formula  space group  system  theory  remark  workfunction [eV]
PtSSe$_3$V  No. 8  two-dimensional (2D) nanosheet, 2-layer slab  rVV10  doubtful  5.07
Al$_2$Ga$_2$LaY  No. 164  (11$\bar{2}$0) slab, film thickness 6.4 Å  DFT (PBEsol)  -  4.01
In$_2$Rh  No. 225  (110) slab, film thickness 11.1 Å  r²SCAN+SOC  -  4.29
ScZn$_2$Zr  No. 225  (110) slab, film thickness 7.0 Å  DFT (r2SCAN)  -  4.06